Calculated properties

| compound | symmetry | theory | result |
|---|---|---|---|
| Sb | #139 | vdW-DF3-opt2 | electronic density of states near the Fermi level (within about 0.2 eV) 0.696 states/eV per atom; average electron speed at the Fermi level 13.34 10⁵ m/s |
| BaRhAl<sub>4</sub>Si<sub>2</sub> | #123 | HSE | electronic density of states near the Fermi level (within about 0.2 eV) 0.208 states/eV per atom |